formula; symmetry; case; theory; calculated energy band gap [eV]
LaNi2Mg; R-3m; -; HSE12s+SOC; 0.00
Ga2TeS; P63mc, no. 186; +2.4% isotropic strain within the (0001) plane; DSH; 1.66